Computed values

Crystal, Case, Theory, Remark, Result
reaction Al(CH3CH(CH2)CH3)(N(CH3)2)* → Al(CH3CH(CH2)CH3)* + N(CH3)2* on Al-terminated Al3Ti(110), -, RPBE//rev-vdW-DF2, -, activation barrier relative to the adsorbed reactant 0.80 eV
CH₂(a) → CH(a) + H(a) on the Si-terminated (110) face of Mo₅Si₃, -, r2SCAN+rVV10//rev-vdW-DF2, the same calculation in rev-vdW-DF2 missed its lab check, activation barrier relative to the adsorbed reactant 0.61 eV
CH₂CC* → CHCC* + H* on Ru(0001), -, RPBE//rev-vdW-DF2, -, activation barrier relative to the adsorbed reactant 0.80 eV
decomposition of surface-bound CO to atomic C and O on the silicon-terminated (111) facet of NiSi₂, -, optB88-vdW//rev-vdW-DF2, the same calculation in rev-vdW-DF2 missed its lab check, activation barrier relative to the adsorbed reactant 1.42 eV; energy of the activated complex relative to the reactant in the gas phase 1.16 eV
surface step SiH₂OC(CH₃)(CHC(CH₃)(O))* → acac* + SiH₂* on the Ni/Si-terminated NiSi(111) surface, acac: acetylacetonate, r2SCAN+rVV10//rev-vdW-DF2, "the same calculation in rev-vdW-DF2 missed its lab check; a lower path, on which other bonds change too, may exist", activation barrier relative to the adsorbed reactant 1.10 eV
the reaction cyclo[CH2CH2CH2CH2CH2CH2]* → cyclo[CH2CH2CH2CH2CH2CH]* + H* on Mo(111), -, RPBE//rev-vdW-DF2, "the reactant is unbound in this method, so this means little", activation barrier relative to the adsorbed reactant 0.78 eV
CH₂CH(O)CH₂NC* ⟶ CH₂CHCH₂NC* + O* at the Ni-terminated (100) facet of δ-phase Ni₂Si (lattice constants b < a < c), -, r2SCAN+rVV10//rev-vdW-DF2, the same calculation in rev-vdW-DF2 missed its lab check, activation barrier relative to the adsorbed reactant 0.53 eV
Al(CH₃)₃F* → Al(CH₃)₃* + F* on Rh(111), -, optB88-vdW//rev-vdW-DF2, "the same calculation in rev-vdW-DF2 missed its lab check; a bond is so stretched that an adsorbate may be little more than its pieces; a pose with a barely broken bond is lower; only an estimate, as no saddle converged", activation barrier relative to the adsorbed reactant 0.45 eV
the reaction Si2H6* → SiH3SiH2* + H* on Si-terminated C54-TiSi2(111) precovered with 8.8 Br per nm², 1.36 nm² cell, optB88-vdW//rev-vdW-DF2, the same calculation in rev-vdW-DF2 missed its lab check on clean surfaces' barriers; the surface itself rearranges; the layer has a lower arrangement that the search missed; the search may have missed a lower arrangement of the layer; may include a further rebuilding of the surface; the layer is metastable, activation barrier relative to the adsorbed reactant 1.60 eV
C₂H₅* decomposition to C₂H₄* + H* over Co/Si-terminated CoSi(100) with 15.4 atoms/nm² of predeposited silicon, slab cell with a surface area of 1.17 nm², r2SCAN+rVV10//rev-vdW-DF2, "the same calculation in rev-vdW-DF2 missed its lab check on clean surfaces' barriers; the surface itself rearranges; the layer rearranges into a higher form than its reference, and a lower one may exist; the energy of spin polarization is rev-vdW-DF2's; the slab's lower magnetic state isn't used", activation barrier relative to the adsorbed reactant 1.82 eV; reverse activation energy relative to the separately adsorbed products 2.04 eV
the reaction AlCl2* → AlCl* + Cl* on Al/Ni-terminated NiAl(110), -, optB88-vdW//rev-vdW-DF2, the same calculation in rev-vdW-DF2 missed its lab check; the saddle has no imaginary mode on a rigid slab, activation barrier relative to the adsorbed reactant 0.48 eV
AlH(CH₃)I* → Al(CH₃)I* + H* on the Al-terminated θ-CuAl₂(001) surface, -, rev-vdW-DF2, this method missed its lab check, activation barrier relative to the adsorbed reactant 0.49 eV; energy of the activated complex relative to the reactant in the gas phase -1.39 eV
dissociation of adsorbed BHOC(CH₃)(CHC(CH₃)(O)) into adsorbed BOC(CH₃)(CHC(CH₃)(O)) and an adsorbed H atom on the (111) surface of Cu, -, optB88-vdW//rev-vdW-DF2, the same calculation in rev-vdW-DF2 missed its lab check, activation barrier relative to the adsorbed reactant 0.42 eV
the reaction PtF3* → PtF2* + F* on Si-terminated PtSi(011) (axes b < a < c), -, RPBE//rev-vdW-DF2, the top lies below the separated reactants or products, activation barrier relative to the adsorbed reactant -0.02 eV
CH₃N(a) → CH₃(a) + N(a) on the Al-terminated (100) face of RuAl, -, r2SCAN+rVV10//rev-vdW-DF2, the same calculation in rev-vdW-DF2 missed its lab check, activation barrier relative to the adsorbed reactant 1.89 eV
CH₂OH* → HCHO* + H* on Ni(111), -, rev-vdW-DF2, this method missed its lab check, activation barrier relative to the adsorbed reactant 0.68 eV
the reaction CH2OH* → CHOH* + H* on Si-terminated tetragonal WSi2(112), -, r2SCAN+rVV10//rev-vdW-DF2, the same calculation in rev-vdW-DF2 missed its lab check, activation barrier relative to the adsorbed reactant 1.70 eV
the reaction Al(acac)(CH3)2* → Al(acac)(CH3)* + CH3* on Al/Sc-terminated Al3Sc(111), acac: acetylacetonate, RPBE//rev-vdW-DF2, "the reactant is unbound in this method, so this means little", activation barrier relative to the adsorbed reactant 0.76 eV
the reaction Ti(NH2)(HF)F* → Ti(NH2)F* + HF* on N/Ti-terminated TiN(100), -, optB88-vdW//rev-vdW-DF2, the same calculation in rev-vdW-DF2 missed its lab check; freeing the products takes more than this barrier; a reactant or product has no intact minimum, activation barrier relative to the adsorbed reactant 0.18 eV
the reaction HN(CH3)2* → N(CH3)2* + H* on Si-terminated hexagonal MoSi2(10-11), -, rev-vdW-DF2, this method missed its lab check, activation barrier relative to the adsorbed reactant 0.91 eV; energy of the activated complex relative to the reactant in the gas phase -0.37 eV
the reaction Co(CH2CHCH)* → Co* + CH2CHCH* on Si-terminated CoSi2(111), -, rev-vdW-DF2, "this method missed its lab check; the barrier may be too low, as DFT didn't follow the whole path", activation barrier relative to the adsorbed reactant 0.71 eV
CH₂NCH* → CH₂NC* + H* on the N-terminated ε-TaN(10-11) surface, -, r2SCAN+rVV10//rev-vdW-DF2, "the same calculation in rev-vdW-DF2 missed its lab check; the barrier may be too low, as DFT didn't follow the whole path", activation barrier relative to the adsorbed reactant 1.34 eV
the reaction IrI3* → IrI2* + I* on Ir(111), -, rev-vdW-DF2, this method missed its lab check, activation barrier relative to the adsorbed reactant 0.22 eV
"SiF₃N(CH₃)₂* -> SiF₂N(CH₃)₂* + F* on IrSi(011) with Si termination, in the b < a < c setting", -, r2SCAN+rVV10//rev-vdW-DF2, the same calculation in rev-vdW-DF2 missed its lab check; the saddle is mainly another motion than the bond's breaking, activation barrier relative to the adsorbed reactant 0.16 eV; energy of the activated complex relative to the reactant in the gas phase -1.11 eV